DFT results

TlHgF2 (I4/mmm, #139) was studied in HSE06, where its theoretical band gap equals 2.6 eV.
Within r²SCAN, Li7Cr3O10 (Fddd, #70) is found to have an energy of formation of -2.2 eV per atom.
Within HSE06, BaGaSiH (P3m1, #156) is found to have an energy of formation of -0.5 eV per atom.
Within optB86b-vdW, PdSe6Br2 (P-1, #2) is found to have an energy of formation of -0.1 eV per atom.
Rb2Pd3F12 (P-4, #81) was studied in r²SCAN, where its energy of formation equals -1.8 eV per atom.
LiSnTeI (P3m1) was studied in r²SCAN+rVV10, where its energy of formation equals -0.8 eV per atom.
bismuth tungsten oxide (Aea2, #41) was studied in r²SCAN, where its net moment equals 0.0 μB per atom.
Within r²SCAN+rVV10, MgMnS2 (Pmma, #51) is found to have an energy of formation of -1.4 eV per atom.
KAsSeS (Pm) was studied in rev-vdW-DF2, where its theoretical band gap equals 0.5 eV.
PdGeF6 (R-3, #148) was studied in r²SCAN, where its largest atomic moment equals 1.47 μB, its magnetisation equals 0.00 T and its lead of parallel spins over the best other order equals -3 meV per magnetic atom.
Within r²SCAN+U, BaCo2O4 (Ama2, #40) is found to have an energy of formation of -1.7 eV per atom.
Within r²SCAN+U, Na2CuFeO4 (P21/m, #11) is found to have a largest atomic moment of 4.00 μB, a magnetisation of 0.00 T and a lead of parallel spins over the best other order of -5 meV per magnetic atom.